thermal ALD of Ni on Ni(111) using Ni(dmap)2 followed by SiH(CH₃)₃, doses: 10 Pa for 2 s then 100 Pa for 10 s, with 5 s purges, dmap: 1-dimethylamino-2-propoxide by a mean-field microkinetic model on r2SCAN+rVV10//rev-vdW-DF2 (worse than guessing on published processes) (remark: this model missed its lab check; the model has no sink for the precursor's carbon, so any that stays limits growth; no growth of Ni, with solid SiO2 favoured; that may be false, as this functional puts deposition too far uphill) => net Ni GPC at 100 °C 0.00 atoms/nm²